Calculated properties

1. Ca3LaPd4 (P4/mmm): r2SCAN meta-GGA lowest optical phonon at the zone centre (negative if imaginary) 41.79 cm⁻¹
2. antifluorite Mg2Ge, with the lattice vectors of Mg2Si: GGA-PBEsol lowest optical phonon at the zone centre (negative if imaginary) 223.4 cm⁻¹
3. Pb6ZnBa (P4/mmm): HSE06 hybrid DFT lowest optical phonon at the zone centre (negative if imaginary) 19.11 cm⁻¹
4. Ni3Co3Mo4 (P3m1): MACE-MPA-0 (machine-learned potential) lowest optical phonon at the zone centre (negative if imaginary) -36.93 cm⁻¹
5. NaBaSeF (P4/nmm): SevenNet-0 (machine-learned potential) lowest optical phonon at the zone centre (negative if imaginary) 44.59 cm⁻¹
6. Sn3In2Ni3 (R-3m): DFT-LDA lowest optical phonon at the zone centre (negative if imaginary) -98.14 cm⁻¹
7. AuAg7 (C2/m): GFN1-xTB (tight binding) lowest optical phonon at the zone centre (negative if imaginary) 45.53 cm⁻¹
8. GaCu8 (I4/mmm): GGA-PBEsol lowest optical phonon at the zone centre (negative if imaginary) 140.7 cm⁻¹